First-principles data

- bare Si(100), with buckled dimers (p(2×2)), one impact of a neutral 5 eV Cl atom, incident along the normal, aimed at a point 0.1 Å from the highest Si atom, on a line that passes 0.10 Å from Si at the top and 1.82 Å from Si 1.4 Å below the top, slab at 0 K, depths below the host's highest atom, negative above it: r2SCAN molecular dynamics (remark: one trajectory, not a mean) depth of the projectile at t = 1.3 fs -3.78 angstrom, depth of the projectile at t = 12.4 fs -3.15 angstrom, depth of the projectile at t = 22.8 fs -2.51 angstrom, depth of the projectile at t = 32.3 fs -1.88 angstrom, depth of the projectile at t = 38.6 fs -1.54 angstrom, depth of the projectile at t = 67.6 fs -1.28 angstrom
- pristine platinum (111) surface, one impact of a neutral 14.3 eV Xe atom, incident at 45° from the normal, on a line that passes 1.31 Å from Pt at the top and 1.61 Å from Pt at the top, slab at 0 K, depths below the host's highest atom, negative above it: r2SCAN molecular dynamics (remark: one trajectory, not a mean) depth of the projectile at t = 1.3 fs -4.23 angstrom, depth of the projectile at t = 16.5 fs -3.73 angstrom, depth of the projectile at t = 30.6 fs -3.27 angstrom, depth of the projectile at t = 44.7 fs -2.81 angstrom, depth of the projectile at t = 59 fs -2.35 angstrom, depth of the projectile at t = 73.9 fs -1.93 angstrom